Simulation summary

* KTaO₂ (P6₃/mmc, hexagonal): MACE-MPA-0 (machine-learned potential) ΔH_f -2.03 eV per atom